PET-OMat-S (machine-learned potential) predicts that Pb2HgSeTe2 in P-3m1 (remark: doubtful: the cell is unstable against strain in DFT) has a single-crystal elastic constant C11 of 46.64 GPa, a single-crystal elastic constant C12 of 49.80 GPa, a single-crystal elastic constant C13 of 35.07 GPa, a single-crystal elastic constant C33 of 56.85 GPa and a single-crystal elastic constant C44 of -8.44 GPa. MACE-MPA-0 (machine-learned potential) gives GaCuC2O6 in R-3 a single-crystal elastic constant C11 of 188.6 GPa, a single-crystal elastic constant C12 of 81.95 GPa, a single-crystal elastic constant C13 of 50.53 GPa, a single-crystal elastic constant C33 of 111.3 GPa and a single-crystal elastic constant C44 of -5.38 GPa. PET-OMAD-S (machine-learned potential) gives WMoCO in P3m1 a single-crystal elastic constant C11 of 265.0 GPa, a single-crystal elastic constant C12 of 187.8 GPa, a single-crystal elastic constant C13 of 248.6 GPa, a single-crystal elastic constant C33 of 486.5 GPa and a single-crystal elastic constant C44 of -36.74 GPa. PBE predicts that AsPS4 in I-4 (remark: doubtful: the cell is unstable against strain in DFT) has a single-crystal elastic constant C11 of -15.96 GPa, a single-crystal elastic constant C12 of 42.74 GPa, a single-crystal elastic constant C13 of 10.76 GPa, a single-crystal elastic constant C33 of 18.59 GPa and a single-crystal elastic constant C44 of -147.6 GPa. PBEsol predicts that fcc copper (remark: doubtful) has a single-crystal elastic constant C11 of 205.9 GPa, a Poisson's ratio (Voigt–Reuss–Hill average) of 0.341 and a polycrystalline P-wave velocity of 5.125 km s⁻¹. In experiments on it, the C11 is 168.4 GPa (fcc), the Poisson's ratio is 0.34 (isotropic) and the longitudinal speed of sound is 5.01 km/s (298 K). PET-OMat-S (machine-learned potential) gives PbSiCSn in P3m1 a single-crystal elastic constant C11 of 90.03 GPa, a single-crystal elastic constant C12 of 38.31 GPa, a single-crystal elastic constant C13 of 38.93 GPa, a single-crystal elastic constant C33 of 69.34 GPa and a single-crystal elastic constant C44 of -0.23 GPa. PET-OMat-S (machine-learned potential) gives ZrGa12 in Fm-3m a single-crystal elastic constant C11 of 27.66 GPa, a single-crystal elastic constant C12 of 50.29 GPa and a single-crystal elastic constant C44 of 20.11 GPa. PET-OMat-S (machine-learned potential) predicts that fcc indium has a single-crystal elastic constant C11 of 26.82 GPa, a single-crystal elastic constant C12 of 38.37 GPa and a single-crystal elastic constant C44 of 21.04 GPa. SevenNet-0+D3(BJ) (machine-learned potential) predicts that Rh4ZnMgO8 in F-43m has a single-crystal elastic constant C11 of 153.6 GPa, a single-crystal elastic constant C12 of 157.6 GPa and a single-crystal elastic constant C44 of 30.56 GPa. PET-OMAD-S (machine-learned potential) predicts that CuAg3Br4 in R-3m has a single-crystal elastic constant C11 of 43.50 GPa, a single-crystal elastic constant C12 of 64.48 GPa, a single-crystal elastic constant C13 of 48.90 GPa, a single-crystal elastic constant C33 of 72.74 GPa and a single-crystal elastic constant C44 of 13.87 GPa. MACE-MPA-0 (machine-learned potential) gives Mg4As2Se in P-6m2 a single-crystal elastic constant C11 of 64.57 GPa, a single-crystal elastic constant C12 of 48.27 GPa, a single-crystal elastic constant C13 of 20.97 GPa, a single-crystal elastic constant C33 of 73.26 GPa and a single-crystal elastic constant C44 of -0.97 GPa. SevenNet-l3i5 (machine-learned potential) predicts that B2 ScPt in Pm-3m has a single-crystal elastic constant C11 of 143.0 GPa, a single-crystal elastic constant C12 of 144.8 GPa and a single-crystal elastic constant C44 of 36.28 GPa. r2SCAN+D3(BJ)-ATM predicts that LiNbS3 in R3c (remark: doubtful: the cell is unstable against strain in DFT) has a single-crystal elastic constant C11 of 88.88 GPa, a single-crystal elastic constant C12 of 35.02 GPa, a single-crystal elastic constant C13 of 34.08 GPa, a single-crystal elastic constant C33 of 92.06 GPa and a single-crystal elastic constant C44 of 0.89 GPa. SevenNet-l3i5 (machine-learned potential) gives AgPO3 in R3m (remark: doubtful: the cell is unstable against strain in DFT) a single-crystal elastic constant C11 of 10.55 GPa, a single-crystal elastic constant C12 of 70.24 GPa, a single-crystal elastic constant C13 of 9.97 GPa, a single-crystal elastic constant C33 of 31.15 GPa and a single-crystal elastic constant C44 of -37.98 GPa. PBE predicts that InBN2 in P3m1 (remark: doubtful: the cell is unstable against strain in DFT) has a single-crystal elastic constant C11 of -332.5 GPa, a single-crystal elastic constant C12 of 659.5 GPa, a single-crystal elastic constant C13 of 99.27 GPa, a single-crystal elastic constant C33 of 521.1 GPa and a single-crystal elastic constant C44 of 22.85 GPa. PET-OMat-S (machine-learned potential) predicts that Pb2CGe in R3m has a single-crystal elastic constant C11 of 148.5 GPa, a single-crystal elastic constant C12 of 54.33 GPa, a single-crystal elastic constant C13 of -3.94 GPa, a single-crystal elastic constant C33 of 51.59 GPa and a single-crystal elastic constant C44 of -11.05 GPa. SevenNet-l3i5 (machine-learned potential) predicts that MnCoNi in I4mm (remark: not the ground state) has a single-crystal elastic constant C11 of 120.2 GPa, a single-crystal elastic constant C12 of 153.7 GPa, a single-crystal elastic constant C13 of 121.5 GPa, a single-crystal elastic constant C33 of 215.3 GPa and a single-crystal elastic constant C44 of 151.0 GPa. PET-OMat-S (machine-learned potential) gives La4Se3S in Pm-3m (on the lattice of Lu4Se3S) a single-crystal elastic constant C11 of 479.4 GPa, a single-crystal elastic constant C12 of 46.80 GPa and a single-crystal elastic constant C44 of -1.44 GPa. PBEsol gives SnCdO2 in I4mm (cell parameters taken from CuSnO2) a single-crystal elastic constant C11 of 139.4 GPa, a single-crystal elastic constant C12 of 216.5 GPa, a single-crystal elastic constant C13 of 194.0 GPa, a single-crystal elastic constant C33 of 275.3 GPa and a single-crystal elastic constant C44 of -20.34 GPa. PET-OMat-S (machine-learned potential) gives Li3Os3PdO8 in R-3m a single-crystal elastic constant C11 of 36.76 GPa, a single-crystal elastic constant C12 of 136.4 GPa, a single-crystal elastic constant C13 of 74.56 GPa, a single-crystal elastic constant C33 of 131.2 GPa and a single-crystal elastic constant C44 of 14.18 GPa. SevenNet-l3i5 (machine-learned potential) predicts that WGeNi in I4mm has a single-crystal elastic constant C11 of 364.6 GPa, a single-crystal elastic constant C12 of 191.2 GPa, a single-crystal elastic constant C13 of 227.8 GPa, a single-crystal elastic constant C33 of 280.1 GPa and a single-crystal elastic constant C44 of -62.08 GPa. SevenNet-l3i5 (machine-learned potential) gives AuInSe in P4/mmm a single-crystal elastic constant C11 of 78.33 GPa, a single-crystal elastic constant C12 of 58.30 GPa, a single-crystal elastic constant C13 of 6.27 GPa, a single-crystal elastic constant C33 of 58.10 GPa and a single-crystal elastic constant C44 of -3.62 GPa. PET-OMat-S (machine-learned potential) gives Au3Mn3O8 in R32 a single-crystal elastic constant C11 of 93.89 GPa, a single-crystal elastic constant C12 of 125.7 GPa, a single-crystal elastic constant C13 of 111.0 GPa, a single-crystal elastic constant C33 of 125.2 GPa and a single-crystal elastic constant C44 of -42.42 GPa. PET-OMat-S (machine-learned potential) gives Pd4GeSi3 in R3 a single-crystal elastic constant C11 of 179.0 GPa, a single-crystal elastic constant C12 of 112.7 GPa, a single-crystal elastic constant C13 of 113.2 GPa, a single-crystal elastic constant C33 of 146.8 GPa and a single-crystal elastic constant C44 of 0.29 GPa.